DFT results

monoclinic Bi2 K2 Mg4 Se1 Te1 (P2₁, monoclinic); r2SCAN+rVV10; heat of formation -0.87 eV per atom